Calculated properties

Compound, Space group, Method, Inverse screening length [Å⁻¹]
PbGeTeSe, R3m, a fit to the RPA's screening (on r2SCAN's bands), 1.19